When a nanosheet of CdMnCl4 (+2% uniaxial strain in its plane, at right angles to a shortest lattice vector) is calculated with PBEsol, the ionization energy is 6.19 eV.
When a nanosheet of WSTe is calculated with r2SCAN (remark: doubtful), the ionization energy is 3.86 eV.
We ran r2SCAN on a sheet of BN and found that its ionization energy is 6.03 eV.
When a nanosheet of ordered SnS0.5Se1.5 is calculated with PBE (remark: doubtful), the ionization energy is 5.96 eV.
When a nanosheet of GeSSe (+4% biaxial strain in its plane) is calculated with LAK (remark: doubtful), the ionization energy is 6.89 eV.
We ran PBE on a nanosheet of BiSb3Te6 (+3% biaxial strain in its plane) and found that its ionization energy is 5.27 eV.
When a nanosheet of ZrSSe is calculated with PBE, the ionization energy is 5.82 eV.
We ran PBEsol on a nanosheet of ScAsSe2Te (remark: doubtful) and found that its ionization energy is 6.26 eV.
When a nanosheet of GeSb2S4 is calculated with HSE06@PBE (remark: doubtful), the ionization energy is 6.23 eV.
When a nanosheet of CaMg2I6 is calculated with HSE06, the ionization energy is 7.00 eV.
We ran LDA on a nanosheet of Bi2Te2Se and found that its ionization energy is 5.52 eV.
We ran PBE on a nanosheet of BiVBr6 (+3% uniaxial strain along a shortest lattice vector) and found that its ionization energy is 5.82 eV.
When a sheet of In2SeS (+1.2% biaxial strain in its plane) is calculated with HSE06 (remark: doubtful), the ionization energy is 6.73 eV.
When a sheet of SnS is calculated with HSE06@PBE, the ionization energy is 4.67 eV.
We ran RPBE on a nanosheet of MnBi2Te4 and found that its ionization energy is 4.71 eV.
We ran LDA on a sheet of MnBi2S4 and found that its ionization energy is 5.93 eV.
We ran SCAN on a nanosheet of ordered GaSe0.75S0.25 (+1% biaxial strain in its plane) and found that its ionization energy is 6.15 eV.
We ran WC on a nanosheet of SnGeS2Se2 and found that its ionization energy is 5.79 eV.
When a nanosheet of GeS2 (+3% uniaxial strain in its plane, at right angles to a shortest lattice vector, other dimensions held) is calculated with r2SCAN, the ionization energy is 5.95 eV.
We ran HSE06 on a nanosheet of CrBr3 (+0.5% biaxial strain in its plane) and found that its ionization energy is 7.59 eV.
We ran r2SCAN on a sheet of ZrTiSnSe6 (+1.2% biaxial strain in its plane) and found that its ionization energy is 6.12 eV.
We ran PBE0@PBE on a nanosheet of InSe (+2.4% uniaxial strain in its plane, at right angles to a shortest lattice vector, other dimensions held) and found that its ionization energy is 6.70 eV.
We ran revPBE on a sheet of BiCl3 (-1.6% uniaxial strain in its plane, at right angles to a shortest lattice vector) and found that its ionization energy is 7.74 eV.
We ran r2SCAN+D4 on a sheet of Al2SeS and found that its ionization energy is 6.29 eV.
When a nanosheet of Sb2Te3 (+4% uniaxial strain in its plane, at right angles to a shortest lattice vector, other dimensions held) is calculated with PBE, the ionization energy is 4.72 eV.
We ran LDA on a sheet of PbO and found that its ionization energy is 5.09 eV.
We ran LDA on a nanosheet of SnPt2Se3S3 (remark: doubtful) and found that its ionization energy is 5.72 eV.
When a nanosheet of HfSe3 is calculated with r2SCAN, the ionization energy is 5.57 eV.
We ran PBE on a sheet of Sb2S3 (+2.4% biaxial strain in its plane) and found that its ionization energy is 5.78 eV.
When a nanosheet of ordered MoS0.5Se1.5 (+3% uniaxial strain along a shortest lattice vector, other dimensions held) is calculated with PBEsol (remark: doubtful), the ionization energy is 5.40 eV.
When a nanosheet of ordered GeTe0.5Se0.5 is calculated with PBE, the ionization energy is 4.38 eV.
We ran r2SCAN on a sheet of SnSSe (remark: doubtful) and found that its ionization energy is 5.84 eV.